Simulation summary

LAK on r2SCAN geometries predicts that an O atom (bonded to 3 Ga; 3.98 Å from the defect) at an O vacancy holding two H (charge 0; as two H on metals; the missing O was bonded to 3 Ga; nearest metals Ga at 1.9 Å, Ga at 2.3 Å, Ga at 2.7 Å, Ga at 3.0 Å and Ga at 3.3 Å) in amorphous In-Ga-O with In:Ga = 1:2 (remark: such values missed their lab check; a learned potential made the glass; includes a lasting rearrangement of the glass) has a ¹⁷O quadrupolar coupling constant C_Q of 4.46 MHz. r2SCAN predicts that an O atom (bonded to 2 Ga and 2 Zn; 3.60 Å from the defect) at an O vacancy holding one H (charge +1; as H on metal; the missing O was bonded to 1 In and 2 Zn; nearest metals Zn at 1.9 Å, Zn at 1.9 Å, In at 2.8 Å, Ga at 3.2 Å and Ga at 3.4 Å) in amorphous oxide with a metal composition of In:Ga:Zn = 1:1:2 (remark: such values missed their lab check; a learned potential made the glass) has a ¹⁷O quadrupolar coupling constant C_Q of -1.35 MHz and an asymmetry ηQ of the quadrupole coupling tensor of 0.57. HSE06 on r2SCAN geometries gives an O atom (bonded to 2 In, 1 Ga and 1 Zn; 3.27 Å from the defect) at interstitial H (charge -1; as H on metal; nearest metals Zn at 1.7 Å, Ga at 1.9 Å, Zn at 2.4 Å, Ga at 2.5 Å and In at 3.4 Å) in amorphous oxide with a metal composition of In:Ga:Zn = 1:2:1 (remark: such values missed their lab check; a learned potential made the glass; usually not the lowest form at this charge; the sign means little, as η is near 1) a ¹⁷O quadrupolar coupling constant C_Q of 2.98 MHz. LAK on r2SCAN geometries gives an O atom (bonded to 1 In and 3 Ga; 2.92 Å from the defect) at an O vacancy (charge 0; the missing O was bonded to 1 In, 1 Ga and 2 Zn; nearest metals Ga at 1.3 Å, Zn at 1.8 Å, Zn at 1.9 Å, In at 2.4 Å and In at 3.3 Å) in amorphous oxide with a metal composition of In:Ga:Zn = 2:3:1 (remark: such values missed their lab check; a learned potential made the glass) a ¹⁷O quadrupolar coupling constant C_Q of -2.42 MHz. r2SCAN predicts that an O atom (bonded to 1 Ga and 3 Zn; 2.98 Å from the defect) at an O vacancy (charge +2; the missing O was bonded to 1 In and 3 Zn; nearest metals Zn at 1.8 Å, Zn at 2.0 Å, Zn at 2.2 Å, In at 2.4 Å and Ga at 3.5 Å) in amorphous oxide with a metal composition of In:Ga:Zn = 1:1:4 (remark: such values missed their lab check; a learned potential made the glass) has a ¹⁷O quadrupolar coupling constant C_Q of -2.27 MHz and an asymmetry ηQ of the quadrupole coupling tensor of 0.69. r2SCAN predicts that an O atom (bonded to 3 Ga; 2.73 Å from the defect) at an O vacancy (charge +2; the missing O was bonded to 4 Ga; nearest metals Ga at 2.1 Å, Ga at 2.3 Å, Ga at 2.4 Å, Ga at 2.7 Å and Ga at 3.1 Å) in amorphous In-Ga-O with In:Ga = 1:5 (remark: such values missed their lab check; a learned potential made the glass; includes a lasting rearrangement of the glass) has a ¹⁷O quadrupolar coupling constant C_Q of 6.86 MHz and an asymmetry ηQ of the quadrupole coupling tensor of 0.26. r2SCAN gives an O atom (bonded to 1 In and 3 Ga; 3.99 Å from the defect) at interstitial H (charge -1; as a hydroxyl; nearest metals Zn at 2.4 Å, Ga at 2.5 Å, Zn at 2.6 Å, Ga at 2.6 Å and In at 3.1 Å) in amorphous oxide with a metal composition of In:Ga:Zn = 1:4:1 (remark: such values missed their lab check; a learned potential made the glass; metals trap two of the electrons, and in HSE06 such forms are almost never as stable as charge +1; includes a lasting rearrangement of the glass) a ¹⁷O quadrupolar coupling constant C_Q of -2.30 MHz and an asymmetry ηQ of the quadrupole coupling tensor of 0.51. HSE06 on r2SCAN geometries gives an O atom (bonded to 2 Ga and 1 Zn; 3.88 Å from the defect) at interstitial H (charge -1; as a hydroxyl; nearest metals Ga at 2.3 Å, Ga at 2.4 Å, Ga at 2.6 Å, Zn at 2.7 Å and Ga at 3.1 Å) in amorphous Ga-Zn-O with Ga:Zn = 5:1 (remark: such values missed their lab check; a learned potential made the glass; metals trap two of the electrons) a ¹⁷O quadrupolar coupling constant C_Q of 6.00 MHz. LAK on r2SCAN geometries predicts that an O atom (bonded to 1 Ga and 2 Zn; 1.57 Å from the defect) at interstitial H (charge +1; as a hydroxyl; nearest metals Zn at 2.5 Å, Ga at 2.5 Å, Ga at 2.5 Å, Ga at 2.6 Å and Zn at 2.8 Å) in amorphous Ga-Zn oxide (Ga:Zn = 1:1) (remark: such values missed their lab check; a learned potential made the glass; includes a lasting rearrangement of the glass) has a ¹⁷O quadrupolar coupling constant C_Q of -3.79 MHz. r2SCAN gives an O atom (bonded to 2 In and 2 Zn at 1.95 to 2.42 Å) in amorphous In-Zn oxide (In:Zn = 2:1) (defect-free, quenched sample 3) (remark: such values missed their lab check; a learned potential made the glass; the sign means little, as η is near 1) a ¹⁷O quadrupolar coupling constant C_Q of 1.68 MHz and an asymmetry ηQ of the quadrupole coupling tensor of 0.91. LAK on r2SCAN geometries predicts that an O atom (bonded to 2 In and 1 Ga; 2.81 Å from the defect) at an O vacancy holding one H (charge -1; as H on metal; the missing O was bonded to 3 In and 1 Zn; nearest metals Zn at 1.7 Å, In at 1.9 Å, In at 2.0 Å, In at 2.4 Å and Ga at 3.7 Å) in amorphous oxide with a metal composition of In:Ga:Zn = 2:1:1 (remark: such values missed their lab check; a learned potential made the glass; it may ionize in a larger cell; metals trap two of the electrons, and in HSE06 such forms are almost never as stable as charge +1; the sign means little, as η is near 1) has a ¹⁷O quadrupolar coupling constant C_Q of -4.18 MHz. LAK on r2SCAN geometries gives an O atom (bonded to 2 In and 1 Ga; 2.96 Å from the defect) (the higher in coupling of 2 such) at interstitial H (charge -1; as H on metal; nearest metals In at 1.8 Å, In at 2.0 Å, Ga at 3.1 Å, Ga at 3.5 Å and Ga at 3.7 Å) in amorphous In-Ga-O with In:Ga = 1:1 (remark: such values missed their lab check; a learned potential made the glass; usually not the lowest form at this charge) a ¹⁷O quadrupolar coupling constant C_Q of 4.36 MHz. r2SCAN predicts that an O atom (bonded to 2 In and 2 Zn; 2.92 Å from the defect) at an O vacancy holding one H (charge +1; as H on metal; the missing O was bonded to 1 In and 3 Zn; nearest metals Zn at 1.7 Å, In at 1.9 Å, Zn at 2.2 Å, Zn at 2.7 Å and In at 3.3 Å) in amorphous In-Zn-O with In:Zn = 1:2 (remark: such values missed their lab check; a learned potential made the glass) has a ¹⁷O quadrupolar coupling constant C_Q of 1.67 MHz and an asymmetry ηQ of the quadrupole coupling tensor of 0.35. r2SCAN gives an O atom (bonded to 1 Ga and 3 Zn at 1.90 to 2.02 Å) in amorphous oxide with a metal composition of In:Ga:Zn = 2:1:3 (defect-free quenched configuration #5) (remark: such values missed their lab check; a learned potential made the glass; the sign means little, as η is near 1) a ¹⁷O quadrupolar coupling constant C_Q of -2.02 MHz and an asymmetry ηQ of the quadrupole coupling tensor of 0.92. LAK on r2SCAN geometries gives an O atom (bonded to 2 In, 1 Ga and 1 Zn; 3.91 Å from the defect) at interstitial H (charge -1; as H on metal; nearest metals Zn at 1.7 Å, Zn at 1.7 Å, In at 3.2 Å, In at 3.2 Å and Zn at 3.5 Å) in amorphous oxide with a metal composition of In:Ga:Zn = 2:1:2 (remark: such values missed their lab check; a learned potential made the glass; usually not the lowest form at this charge) a ¹⁷O quadrupolar coupling constant C_Q of -3.48 MHz. r2SCAN gives an O atom (bonded to 1 Ga and 3 Zn at 1.85 to 2.06 Å) in amorphous oxide with a metal composition of In:Ga:Zn = 1:3:6 (defect-free quenched configuration #8) (remark: such values missed their lab check; a learned potential made the glass) a ¹⁷O quadrupolar coupling constant C_Q of -3.83 MHz and an asymmetry ηQ of the quadrupole coupling tensor of 0.82. LAK on r2SCAN geometries predicts that an O atom (bonded to 3 In and 1 Ga; 3.01 Å from the defect) at an O vacancy holding one H (charge +1; as H on metal; the missing O was bonded to 4 In; nearest metals In at 2.2 Å, In at 2.3 Å, In at 2.3 Å, In at 2.4 Å and In at 3.6 Å) in amorphous In-Ga-O with In:Ga = 3:1 (remark: such values missed their lab check; a learned potential made the glass) has a ¹⁷O quadrupolar coupling constant C_Q of -2.80 MHz. r2SCAN gives an O atom (bonded to 2 Ga and 1 Zn; 3.46 Å from the defect) at an O vacancy (charge +2; the missing O was bonded to 2 Ga and 1 Zn; nearest metals Ga at 1.9 Å, Zn at 2.2 Å, Zn at 3.3 Å, Zn at 3.5 Å and Zn at 3.5 Å) in amorphous Ga-Zn-O with Ga:Zn = 1:5 (remark: such values missed their lab check; a learned potential made the glass; includes a lasting rearrangement of the glass) a ¹⁷O quadrupolar coupling constant C_Q of 5.37 MHz and an asymmetry ηQ of the quadrupole coupling tensor of 0.46. r2SCAN gives an O atom (bonded to 1 In and 3 Zn at 1.95 to 2.13 Å) in amorphous In-Zn-O with In:Zn = 1:5 (defect-free quenched configuration #3) (remark: such values missed their lab check; a learned potential made the glass; the sign means little, as η is near 1) a ¹⁷O quadrupolar coupling constant C_Q of 3.00 MHz and an asymmetry ηQ of the quadrupole coupling tensor of 0.97. LAK on r2SCAN geometries predicts that an O atom (bonded to 3 In; 2.79 Å from the defect) at an O vacancy (charge +2; the missing O was bonded to 4 In; nearest metals In at 2.0 Å, In at 2.6 Å, In at 2.6 Å, In at 2.7 Å and In at 3.6 Å) in amorphous In-Ga-Zn oxide (In:Ga:Zn = 4:1:1) (remark: such values missed their lab check; a learned potential made the glass; includes a lasting rearrangement of the glass) has a ¹⁷O quadrupolar coupling constant C_Q of 4.23 MHz. r2SCAN gives an O atom (bonded to 1 In and 2 Ga at 1.82 to 2.30 Å) in amorphous oxide with a metal composition of In:Ga:Zn = 3:1:1 (defect-free quenched configuration #6) (remark: such values missed their lab check; a learned potential made the glass) a ¹⁷O quadrupolar coupling constant C_Q of 5.22 MHz and an asymmetry ηQ of the quadrupole coupling tensor of 0.65. LAK on r2SCAN geometries gives an O atom (bonded to 3 In and 1 Ga; 3.09 Å from the defect) (the higher in coupling of 2 such) at an O vacancy holding one H (charge +1; as H on metal; the missing O was bonded to 2 In and 1 Ga; nearest metals Ga at 1.9 Å, In at 2.1 Å, In at 2.7 Å, In at 3.3 Å and In at 3.5 Å) in amorphous In-Ga-O with In:Ga = 2:1 (remark: such values missed their lab check; a learned potential made the glass) a ¹⁷O quadrupolar coupling constant C_Q of 2.50 MHz. HSE06 on r2SCAN geometries gives an O atom (bonded to 3 Ga at 1.78 to 2.00 Å) in amorphous Ga2O3 (defect-free, quenched sample 5) (remark: such values missed their lab check; a learned potential made the glass) a ¹⁷O quadrupolar coupling constant C_Q of 5.47 MHz. HSE06 on r2SCAN geometries predicts that an O atom (bonded to 2 Ga and 1 Zn; 2.88 Å from the defect) at an O vacancy holding one H (charge -1; as H on metal; the missing O was bonded to 2 Ga and 1 Zn; nearest metals Ga at 1.6 Å, Zn at 1.7 Å, Ga at 1.9 Å, Ga at 2.9 Å and Zn at 3.4 Å) in amorphous oxide with a metal composition of In:Ga:Zn = 1:3:2 (remark: such values missed their lab check; a learned potential made the glass; it may ionize in a larger cell; metals trap two of the electrons, and in HSE06 such forms are almost never as stable as charge +1) has a ¹⁷O quadrupolar coupling constant C_Q of 5.99 MHz. LAK on r2SCAN geometries predicts that an O atom (bonded to 2 In and 2 Zn; 2.93 Å from the defect) at an O vacancy (charge 0; the missing O was bonded to 3 In; nearest metals In at 1.9 Å, In at 1.9 Å, In at 2.3 Å, Zn at 3.5 Å and Zn at 3.5 Å) in amorphous In-Ga-Zn oxide (In:Ga:Zn = 3:1:2) (remark: such values missed their lab check; a learned potential made the glass) has a ¹⁷O quadrupolar coupling constant C_Q of 2.54 MHz. HSE06 on r2SCAN geometries predicts that an O atom (bonded to 2 Ga and 1 Zn; to 3 Ga and 1 Zn without the defect; 2.32 Å from the defect) at an O vacancy holding one H (charge -1; as H on metal; the missing O was bonded to 3 Ga; nearest metals Ga at 1.2 Å, Ga at 1.8 Å, Ga at 2.8 Å, Ga at 2.9 Å and Zn at 3.5 Å) in amorphous Ga-Zn oxide (Ga:Zn = 2:1) (remark: such values missed their lab check; a learned potential made the glass; metals trap two of the electrons) has a ¹⁷O quadrupolar coupling constant C_Q of 4.92 MHz. LAK on r2SCAN geometries predicts that an O atom (bonded to 1 Ga and 2 Zn; 2.98 Å from the defect) (the lower in coupling of 2 such) at an O vacancy with one H 4.0 Å away (charge -1; as H on metal; the missing O was bonded to 1 Ga and 2 Zn; the metals nearest to the vacant site are Zn at 1.4 Å, Zn at 1.7 Å, Ga at 2.1 Å, Ga at 3.1 Å and Zn at 3.2 Å) in amorphous Ga-Zn-O with Ga:Zn = 1:2 (remark: such values missed their lab check; a learned potential made the glass; metals trap two of the electrons, and in HSE06 such forms are almost never as stable as charge +1) has a ¹⁷O quadrupolar coupling constant C_Q of -3.48 MHz. r2SCAN gives an O atom (bonded to 2 In and 1 Zn; 3.67 Å from the defect) at an O vacancy with one H 4.0 Å away (charge -1; as H on metal; the missing O was bonded to 1 In, 1 Ga and 1 Zn; the metals nearest to the vacant site are Ga at 1.4 Å, In at 1.7 Å, Zn at 2.2 Å, Zn at 3.3 Å and In at 3.5 Å) in am-InGaZnO4 (remark: such values missed their lab check; a learned potential made the glass; metals trap two of the electrons, and in HSE06 such forms are almost never as stable as charge +1) a ¹⁷O quadrupolar coupling constant C_Q of 4.59 MHz and an asymmetry ηQ of the quadrupole coupling tensor of 0.81. LAK on r2SCAN geometries gives an O atom (bonded to 4 Zn; 3.18 Å from the defect) at an O vacancy (charge +2; the missing O was bonded to 1 In and 2 Zn; nearest metals Zn at 2.2 Å, In at 2.2 Å, Zn at 2.2 Å, Zn at 2.5 Å and Zn at 2.8 Å) in amorphous In-Zn-O with In:Zn = 1:3 (remark: such values missed their lab check; a learned potential made the glass) a ¹⁷O quadrupolar coupling constant C_Q of -1.48 MHz. HSE06 on r2SCAN geometries predicts that an O atom (bonded to 3 In at 2.05 to 2.08 Å) in am-In2O3 (defect-free quenched configuration #5) (remark: such values missed their lab check; a learned potential made the glass) has a ¹⁷O quadrupolar coupling constant C_Q of 5.31 MHz. HSE06 on r2SCAN geometries predicts that an O atom (bonded to 3 In and 1 Zn; 2.91 Å from the defect) at an O vacancy (charge +2; the missing O was bonded to 3 In and 1 Zn; nearest metals Zn at 2.1 Å, In at 2.5 Å, In at 2.6 Å, In at 2.8 Å and Zn at 3.1 Å) in amorphous oxide with a metal composition of In:Ga:Zn = 5:1:3 (remark: such values missed their lab check; a learned potential made the glass; includes a lasting rearrangement of the glass) has a ¹⁷O quadrupolar coupling constant C_Q of -3.40 MHz.